Br substituting for Te (site 3 of 9) in Bi2Sb4Te9 in P1 (1 in 18) was studied in r²SCAN+rVV10 (remark: doubtful: it includes the strain energy of another functional's geometry), where its substitution energy equals -0.37 eV.

Within r²SCAN+rVV10, neutral V_{Cl} in K₂O₆BrCl in R3m (supercell of 70 atoms) is found to have a net spin magnetization integrated over the cell of 1 μ_B and a largest atomic spin magnetic moment of 0.298 μ_B.

Within MACE-MPA-0 (machine-learned potential), the (100) surface plane of Pt₂GeSi in Pmn2₁ (film thickness 7.3 Å) is found to have a surface energy σ of 1.20 J/m2.

Within DFT-r2SCAN, a (111) thin film of SrF₂ (t ≈ 10 Å, outermost F atoms replaced with Cl) is found to have an electron affinity (EA) of 3.03 eV.

A neutral O vacancy (site 1 of 6) in SnSiO4 in P2 (36-atom cell, from the pure elements) was studied in SevenNet-0+D3(BJ) (machine-learned potential), where its E_f equals 4.32 eV.

Within DFT-PBEsol, zincblende SnC in F-43m is found to have an a of 5.034 angstrom, a D_calc of 6.805 g/cm^3, an average nearest-neighbor distance of 2.180 angstrom and a mean nearest-neighbour (NN) distance of carbon for a coordination number of 4 of 2.180 angstrom.

Within PET-MAD-S 1.6 (machine-learned potential), GeSi₃C₃Sn in P3m1 is found to have a ΔHf of 0.35 eV per atom.

Within DFT-PBEsol, ZrZnO₃ in R3c (remark: without LO-TO splitting) is found to have a top zone-centre optical mode of 728 1/cm.